First-principles data

Li2TeI3Br3 [Cm] was studied in r2SCAN+D3(BJ), where its directionally averaged hole effective mass (harmonic mean) equals 0.993 m0, its ω_max(Γ) of the simulation cell equals 265.6 cm^-1 and its E_mix (ref. Li2TeI6 and Li2TeBr6, both P-31m) equals 8.261 meV per atom.
Within PBEsol, SrMgCo2Si2 [P-3m1] is found to have a B0 of 87 GPa.
Within LDA, barium aluminate [Ama2, orthorhombic] (+2% biaxial strain in the (001) plane) is found to have an average high-frequency dielectric constant of 3.050 and a static refractive index n(0) averaged over directions of 1.746. In experiments on unstrained BaAl2O4 (P63), the refractive index is 1.683 (at 589 nm).
Within PET-OMat-S (machine-learned potential), ordered Si0.3Ge0.7 [R3m, rhombohedral] is found to have an atomic volume of 22.7 Å^3/atom.
TiIr [Cmmm] was studied in r2SCAN, where its lowest zone-center optical phonon frequency (negative if imaginary) equals 100.9 cm^-1.
Within PET-OMat-S+D3(BJ) (machine-learned potential), Ba2SeH2 [I4/mmm, tetragonal] (+1% biaxial strain in the (100) plane, other dimensions held) is found to have a strain energy per atom of 1.303 meV per atom and a ⟨σ∥⟩ (tension positive) of 0.857 GPa.
Within LDA, NaScS2O8 [P-3m1] is found to have a single-crystal elastic constant C33 of 57.11 GPa, a single-crystal elastic constant C44 of 34.61 GPa, a VRH Poisson's ratio of 0.253, an isotropic aggregate VP of 5.843 km s⁻¹, a transverse acoustic velocity vT in polycrystalline form of 3.359 km s⁻¹ and an elastic-constant Debye temperature TD of 480.8 K.
Within r2SCAN, ordered Cd0.75Hg0.25Se0.5S0.25Te0.25 [Cm, monoclinic] is found to have a calculated bandgap energy of 0.43 eV.
Ca2H2BrI [P4mm, tetragonal] was studied in PBEsol+D3(BJ) (remark: doubtful: it relaxed to a cell whose proportions differ from the given one's by over 8%), where its atomic volume equals 19.0 Å^3/atom.
Within r2SCAN, zinc-blende GaN [F-43m] is found to have a B0 of 197 GPa. When GaN (hexagonal, P63mc) is measured, the bulk modulus is 188 GPa.
Al3B2As5 [R3m, rhombohedral] was studied in PBEsol, where its formation enthalpy equals -0.07 eV per atom.
Within WC, Al3In3SbAs5 [Cm, monoclinic] (remark: doubtful: it includes the strain energy of another functional's geometry) is found to have an E_mix (ref. In6SbAs5 and Al6SbAs5, both Cm) of -3.465 meV per atom.